Simulation summary

According to DFT-r2SCAN, He at a vacancy trap site in tantalum (Ta) in P4₂/mnm (most stable of the nonequivalent Ta vacancy sites, He neighboring 2 Ta) has a smallest ħω of the three localized He modes in a rigid host lattice of 31 meV, a He vibrational energy ħω (middle of three modes, frozen host lattice) of 37 meV and a vibrational quantum hν of He in a rigid host (stiffest of three modes) of 62 meV. According to HSE06 on r²SCAN geometries, indium-doped diamond (Fd-3m, 3.12% of C sites substituted, 5.5×10²¹ cm⁻³) (periodic neutral impurities, r2SCAN lattice of the undoped host, spin-orbit coupling neglected) (remark: not checked against measurements; its carriers are neither clearly free nor bound; the valence band edge is ill-defined) has a calculated mean energy of the third-lowest impurity band in the gap (above the valence band edge) of 1.00 eV, a calculated bottom of the third-lowest impurity band in the gap (above the valence band edge) of 0.52 eV, a calculated top of the third-lowest impurity band in the gap (above the valence band edge) of 1.66 eV, a filling of the third-lowest impurity band in the gap of 61 %, a share on In of the third-lowest impurity band in the gap of 25 % and a share on In's neighbors of the third-lowest impurity band in the gap of 36 %. According to r²SCAN+rVV10, the band of the bend of OH bonded to Hf (mixed with the Hf-O stretch of OH bonded to Hf; torsion of OH bonded to Si; one mode per cell) at the reacting site after the step Hf-O-H* + InMe3 → Hf-O-InMe2* + CH4 (earlier: HfCl4 binds at O-H and loses Cl as HCl, then H2O replaces the grafted group's Cl with OH, releasing HCl (three times)) on hydroxylated α-cristobalite SiO₂(101) (single silanols, 4.9 OH/nm²) (slab model with a cell area of 1.6 nm²) (remark: not checked against measurements; the product may have lower forms) has an infrared intensity per cell for polarization perpendicular to the surface of 5.1 km/mol. At the r²SCAN on HSE06 geometries level, Al on Y's site in cubic Y2O3 in Ia-3 (charge +2, spin 1, on the Y site with 6 O at a mean 2.28 Å, about C2 symmetry, nucleus: O with 4 Y at 2.22 to 2.38 Å, 2.74 Å from the atom with the most spin, mean of 2 alike) (remark: the sign means little, as η is near 1) shows an e²qQ/h for ¹⁷O of -1.56 MHz.